When a Si dangling bond (backed by three Si, a model of the Pb1 centre) near the interface of SiO2 on Si(001) (model 2) (1.1 Å into the Si from interface 2) is calculated with DFT-HSE06 (remark: one site in one model; this method failed its lab check), the vertical trap level E_T − E_V(Si) for charge +1 → 0 is 0.30 eV, the E(q = 0, geometry of q = +1) − E(q = 0, relaxed geometry) is 0.25 eV, the vertical trap level E_T − E_V(Si) for charge 0 → +1 is -0.18 eV, the E(q = +1, geometry of q = 0) − E(q = +1, relaxed geometry) is 0.23 eV and the configuration-coordinate difference ΔQ between the +1 and 0 charge states is 2.2 amu^½ Å. When SiH₃OH/RuSi(110) (CsCl-type, Ru/Si-terminated) is calculated with optB88-vdW//rev-vdW-DF2 (remark: the same calculation in rev-vdW-DF2 missed its lab check), the adsorption energy (negative values indicate binding) is -1.56 eV and the E_form (ref. H₂O(g), SiH₄(g), H₂(g)) is -2.25 eV. When adsorbed F* on the (0001) facet of Ru [P6₃/mmc, no. 194] (dense-packed B step with triangular microfacets, non-reconstructed (011̄9) vicinal with an A-B-A-B step sequence and 10.5 Å mean step spacing, step-site F* bound to 1 Ru_edge, one every 8.1 Å of step) is calculated with DFT-PBEsol, the height relative to the unrelaxed step edge is 1.70 Å, the lateral distance from the unrelaxed step edge (positive towards the lower terrace) is 0.68 Å and the nearest F–Ru separation is 1.90 Å. When the gas-phase reaction Rh(thd)(CO)2 + H2 → RhH(CO)2 + Hthd (thd: 2,2,6,6-tetramethyl-3,5-heptanedionato) is calculated with transition-state theory on r²SCAN-D4//ωB97M-V (remark: not checked against measurements; the saddle lies below the separated products; oxidative addition wasn't searched), the log10 k_eff (s⁻¹) per molecule at 100 Pa co-reactant pressure and 200 °C is -8.4, the log10 k_eff (s⁻¹) per molecule at 100 Pa co-reactant pressure and 300 °C is -6.1 and the log10 k_eff (s⁻¹) per molecule at 100 Pa co-reactant pressure and 400 °C is -4.5. We ran r²SCAN-D4//ωB97X-D3(BJ) on gaseous ZnEt2(NHMe2) (name: (dimethylamine)diethylzinc) (remark: not checked against measurements; the ion is at best metastable) and found that its vertical photodetachment energy of the anion (loosely associated fragments) is 0.38 eV. We ran r²SCAN+rVV10 on CaHfO₃ perovskite (coherently strained (001) film, biaxial ε_∥ = +2%, P21/m symmetry) (remark: not checked against measurements) and found that its average Ca bond length is 2.474 Å, its min. Ca bond length is 2.346 Å, its ECoN(Ca) is 6.4, its greatest distance of any Ca atom from its ideal site is 0.29 Å, its average Hf bond length is 2.093 Å and its min. Hf bond length is 2.061 Å. When an inhibitor layer of 1-octanethiol (bound by OctSH → C8H17S* + ½ H2) on pristine W(110) (1.48 nm² supercell) is calculated with r²SCAN+rVV10 (remark: this method missed its lab check on layers' densities and losses), the areal density at saturation (limit: no sites left, or further molecules bound more than 2.0 eV less strongly than the first) is 6.1 molecules per nm². When electron-impact cracking of Mo(C₂H₄)(CO)₄ gas to Mo(C₂H₄)(CO)₃⁺ + CO + 2e⁻ is calculated with PBE0-D3(BJ)//ωB97X-D3(BJ) (remark: not checked against measurements), the thermochemical onset at 0 K is 9.31 eV. We ran LAK on interstitial O in a stack of amorphous Al2O3 between Mo(110) electrodes (1.3 Å from the electrode's outer plane at interface 2, 8.9×10¹³ per cm²) (remark: one site in one model; unstable Bader basins) and found that its Bader electrons gained by the electrode from the defect is -0.97 and its Bader charge on O is -1.31 e. We ran DFT-PBEsol on Zr migration by the interstitial mechanism in anatase TiO2 [I41/amd] (path: the lowest for long-range travel, charge +4) (remark: not checked against measurements) and found that its diffusion barrier is 1.91 eV, its ΔV_m (> 0 if the migration barrier rises under compression) is -2.8 Å3, its rate of change of the diffusion barrier with equibiaxial tensile strain in the (001) plane is 35 meV/%, its lower limit over orientations of the slope of hopping barrier versus tensile strain, uniaxial loading along [100] is -101 meV/% and its largest (most positive) strain coefficient of the migration energy among orientations, under uniaxial tension along [100] is 131 meV/%. We ran scalar-relativistic LDA on an isolated pair of neutral Ti and Ge atoms (lowest electronic state found, spin-unrestricted) (remark: unlike r2SCAN's) and found that its N_α − N_β at R = 2 Å is 0.00 and its N_α − N_β at R = 2.2 Å is 0.00. We ran DFT-r2SCAN on an O atom (bonded to 1 In, 1 Ga and 1 Zn; 3.70 Å from the defect) at interstitial H (charge -1; as H on metal; nearest metals Ga at 1.5 Å, Ga at 2.5 Å, In at 2.6 Å, In at 3.0 Å and In at 3.1 Å) in amorphous oxide with a metal composition of In:Ga:Zn = 2:2:1 (remark: not checked against measurements; a learned potential made the glass; usually not the lowest form at this charge; includes a lasting rearrangement of the glass; without the cell's charged background, about 0.2 eV higher per unit of positive charge; with the core hole its sign may differ) and found that its O 1s XPS binding energy shift (initial-state approximation) referenced to the mean of all O sites in the defect-free film is 0.19 eV and its initial-state O 1s core-level shift (CLS) from the same atom's binding energy in the pristine structure is -0.13 eV. We ran rev-vdW-DF2 on Zn(hfac) adsorbed on Ir(111) (hfac: hexafluoroacetylacetonate) and found that its d(Zn_ads–Ir_surf), shortest is 2.55 Å, its d(O_ads–Ir_surf), shortest is 2.09 Å, its d(C_ads–Ir_surf), shortest is 2.16 Å, its length of the longest Zn-O bond within the adsorbed species is 2.23 Å, its length of the longest O-C bond within the adsorbed species is 1.40 Å and its longest C–C bond in the adsorbed species is 1.55 Å. When a free-standing (110) slab of tetragonal (P42/nmc) HfO₂ with 6 cation layers (ε_∥ = +1.5% (biaxial), both faces clean, symmetry constraints on, (hkl) in the 3.6 × 3.6 × 5.2 Å setting) is calculated with r²SCAN on r²SCAN+rVV10 geometries (remark: not checked against measurements), the energy of the equally strained parent crystal relative to the unstrained bulk monoclinic (P21/c) phase is 159.3 meV per cation. We ran transition-state theory on RPBE//r²SCAN+rVV10 on the etch step (*Si)SiF3 → *SiF + SiF2(g) (SiF2 leaving) on Si(111) capped by a monolayer of H, one on each topmost Si (1.15 nm² surface cell) (remark: r2SCAN+rVV10 missed its lab check on barriers; the products lie above the transition state) and found that its log10(k/s⁻¹) for barrier crossing at 25 °C is -21.9, its log10(k/s⁻¹) for barrier crossing at 250 °C is -6.8 and its log10(k/s⁻¹) for barrier crossing at 600 °C is 1.3. When the reaction C6H11* + H2O → C6H12O + H* at a full inhibitor layer of 3-hexyne (bound by hexyne + H* → C6H11*; 2.8 per nm²) on Cu₂O(100) with a bridging OH density of 5.6 nm⁻², as a model of the native oxide on Cu (10 Pa gas pressure, 1.43 nm² cell) is calculated with transition-state theory on rev-vdW-DF2//r²SCAN+rVV10 (remark: r2SCAN+rVV10 missed its lab check on layers' densities and losses; a higher saddle may lie on the way; with estimated vibrations), the log10 of the rate constant from the adsorbed state in s⁻¹ at 250 °C is -6.6. When an In atom (with a share of the trapped electrons; neighbours O at 2.10, 2.15, 2.18, 2.47 and 2.50 Å; nearest metal Zn at 2.94 Å; 4.96 Å from the defect) at interstitial H (charge -1; as a hydroxyl; nearest metals Zn at 2.5 Å, Ga at 2.6 Å, In at 2.7 Å, Zn at 2.8 Å and Ga at 3.0 Å) in reduced-density amorphous InGaZnO₄ (ρ = 5.53 g cm⁻³) is calculated with LAK ΔSCF on r²SCAN geometries (remark: not checked against measurements; a learned potential made the glass; the structure isn't a minimum in HSE06; metals trap two of the electrons, and in HSE06 such forms are almost never as stable as charge +1; includes a lasting rearrangement of the glass; without the cell's charged background, about 0.2 eV higher per unit of positive charge), the core-electron binding energy shift ΔCEBE of In 3d from the In mean in the defect-free film is -0.03 eV. We ran r²SCAN+rVV10//rev-vdW-DF2 on the OH adsorbate layer on the mixed Si–Ti termination of C54 TiSi₂(131) (axis convention a < b < c) (surface cell area 1.11 nm²) (remark: not checked against measurements) and found that its adlayer formation energy per adsorbate at 0.9/nm², with gaseous H₂O and H₂ as reference states is -1.55 eV, its adlayer formation energy per adsorbate at 2.7/nm², with gaseous H₂O and H₂ as reference states is -1.55 eV, its adlayer formation energy per adsorbate at 5.4/nm², with gaseous H₂O and H₂ as reference states is -1.35 eV, its adlayer formation energy per adsorbate at 8.1/nm², with gaseous H₂O and H₂ as reference states is -1.25 eV and its adlayer formation energy per adsorbate at 10.9/nm², with gaseous H₂O and H₂ as reference states is -1.16 eV. We ran r²SCAN+rVV10 on the reaction [C4H12NSi]* + Ru(chd)(CO)3 → [C4H12NSi]Ru(chd)(CO)2* + CO (Ru(chd)(CO)3 = tricarbonyl(1,3-cyclohexadiene)ruthenium) at a full inhibitor layer of bis(dimethylamino)dimethylsilane (bound by SiMe2(NMe2)2 + H* → SiC4H12N* + C2H7N; 2.1 per nm²) on a-SiO₂ with a surface OH coverage of 4.1 per nm² (1.45 nm² supercell) (remark: an unconfirmed saddle; one patch of a glass that a learned potential made; the slab has a lower form) and found that its transition-state Bader charge of the reacting N atom is -1.46 e, its transition-state Bader charge of the reacting Ru atom is 0.80 e and its transition-state Bader charge of the reacting C atom is 1.12 e. We ran r²SCAN on r²SCAN+rVV10 geometries on an O atom (in C13H17HfO; bonded to C and Hf; accepting an H bond from N) of the adsorbed product of the step N-H* + Hf(MeCp)2Me(OMe) → N-Hf(MeCp)2(OMe)* + CH4 on β-Si₃N₄ (0001) with surface densities of 6.0 nm⁻² for NH₂ and 6.0 nm⁻² for NH (adsorbed at a surface density of 0.67 × 10¹⁴ per cm²) (remark: the product may have lower forms) and found that its Bader charge on O in the ground state is -1.22 e, its Q_Bader of O (final state, incl. core-hole charge) is -0.72 e and its adsorbate Bader electron gain in the core-hole state (overstates charge transfer) is 0.13. When an isolated pair of neutral Xe and Ta atoms (lowest electronic state found, relative to the separate atoms) is calculated with scalar-relativistic LDA (remark: not checked against measurements; lacks spin-orbit coupling, which matters here), the energy relative to the separated atoms at R = 1.2 Å is 135.7 eV, the energy relative to the separated atoms at R = 1.3 Å is 92.37 eV, the energy relative to the separated atoms at R = 1.4 Å is 63.08 eV, the energy relative to the separated atoms at R = 1.5 Å is 42.81 eV, the energy relative to the separated atoms at R = 1.6 Å is 28.94 eV and the energy relative to the separated atoms at R = 1.8 Å is 13.11 eV. We ran harmonic transition-state theory on RPBE//rev-vdW-DF2 on the bond-breaking step that turns adsorbed SiH₂CH₂CHCH₂ into adsorbed SiHCH₂CHCH₂ plus hydrogen adatom on Ni/Si-terminated NiSi(111) (remark: the surface itself rearranges; the barrier may be too low, as DFT didn't follow the whole path) and found that its log10 of the reverse rate constant in s⁻¹ at 300 °C, per site at unit coverages is 3.7. We ran r²SCAN+rVV10//rev-vdW-DF2 on the bond-breaking step that turns adsorbed SiF₂ into adsorbed SiF plus fluorine adatom on Co/Si-terminated CoSi(100) (remark: the same calculation in rev-vdW-DF2 missed its lab check; the slab's lower magnetic state isn't used) and found that its transition-state energy relative to the adsorbed reactant is 0.64 eV and its E_a,app (from the gas-phase reactant) is -1.90 eV. When a surface Al atom (bonded to 3 O, and to Cl of the adsorbate; 0.4 Å above the adsorbate-free surface's top heavy atom) beside reacted Si2Cl6 (split into Cl5Si2 (on Al and O) and Cl (on Al)) on bare α-Al2O3(0001) (coverage 0.73 per nm²) is calculated with r²SCAN ΔSCF on r²SCAN+rVV10 geometries (remark: its lab check passed, but had no case like this; other products may be lower), the E_B(Al 2p3/2) − E_B(substrate Al 2p3/2) is 0.63 eV, the Al 2p3/2 BE shift from the substrate line (initial-state part only) is 0.41 eV and the ΔBE_final(Al 2p3/2) vs. substrate peak is 0.22 eV. When an In atom (bonded to 5 O; to 6 O without the defect; 1.91 Å from the defect) at an O vacancy holding one H (charge -1; as H on metal; the missing O was bonded to 4 In; nearest metals In at 1.7 Å, In at 1.9 Å, In at 2.2 Å, In at 3.1 Å and In at 3.7 Å) in amorphous oxide with a metal composition of In:Ga:Zn = 10:1:1 is calculated with LAK on r²SCAN geometries (remark: such values missed their lab check, which had only other elements; a learned potential made the glass; it may ionize in a larger cell; metals trap two of the electrons, and in HSE06 such forms are almost never as stable as charge +1), the C_Q (e²qQ/h) of ¹¹⁵In is -239 MHz. We ran r²SCAN-D4//ωB97X-D3(BJ) on the reactant complex of the gas-phase oxidative addition Ru(acac)2(CO) + HCl → RuH(acac)2Cl(CO) (singlet; acac: acetylacetonate) (remark: not checked against measurements) and found that its enthalpy minus the summed enthalpies of the isolated reactants, all at 298 K is -43.7 kJ mol⁻¹. We ran RPBE on rescaled PBEsol geometries on the (775) surface plane of Al [Fm3̄m, no. 225] (miscut from (111), without reconstruction) (remark: not checked against measurements) and found that its WF is 3.99 eV. In the lab, Al (Fm-3m) shows a work function of 4.1 eV (metal in Al-SiO2-Si contact). When Si₂Cl₆ adsorbed on Si-terminated PtSi(011) (axes b < a < c) is calculated with rev-vdW-DF2 (remark: this method missed its lab check), the adsorption energy (negative values indicate binding) is -0.51 eV and the E_form (ref. HCl(g), SiH₄(g), H₂(g)) is -5.25 eV. When single Al atom on suspended 1H-MoS₂ monolayer with a nearest opposite-face pair of S vacancies at 2% biaxial tension is calculated with rev-vdW-DF2 on r²SCAN+rVV10 geometries (remark: the same calculation in r2SCAN+rVV10 missed its lab check), the adsorption energy at the most stable site, relative to the isolated atom (positive = bound) is 2.63 eV, the E_TS (through-sheet penetration, free atom = 0) is -0.75 eV, the energy at the most stable site relative to an adatom on the pristine sheet is -0.84 eV and the transition-state energy of through-layer migration, adatom on the pristine layer as reference is 1.05 eV. When interstitial Zn in cubic BAs [F-43m] (charge +2, no free-carrier scattering, 1e20 defects/cm³) is calculated with PBEsol (partly with r²SCAN force constants) + T-matrix and Boltzmann transport (remark: the same calculation in r2SCAN missed its lab check on dopants that give free carriers), the lattice thermal conductivity κ_L at 200 K is 185 W m⁻¹ K⁻¹, the lattice thermal conductivity κ_L at 400 K is 106 W m⁻¹ K⁻¹ and the lattice thermal conductivity κ_L at 600 K is 82.5 W m⁻¹ K⁻¹. When the first transition state in the aqueous cleavage of the Si-O bond of Si(OH)2F-OSiH3 (a cluster model of SiO2) by H2O2 (keeping its O-O bond) (3 further explicit waters, etchant at 1 mol/L, associative path; at this point: Si-O forms and H transfer) is calculated with B3LYP-D4/C-PCM, the length of the Si–O bond to the leaving group is 1.640 Å, the absolute value of the imaginary frequency is 392 cm^-1, the silicon–oxygen separation along the forming bond is 1.949 Å and the angle between the forming bond and the leaving-group bond is 83 °. We ran DFT-r2SCAN on wz-AlN (stress-free, uniform polarization reversal through the layered hexagonal structure) (remark: the same calculation in r2SCAN+rVV10 missed its lab check; real films switch at far lower fields) and found that its intrinsic coercive field for forward switching, from the steepest slope of the energy path is 32.8 MV/cm and its ideal coercive field from the steepest point of the switching energy profile, backward is 32.8 MV/cm.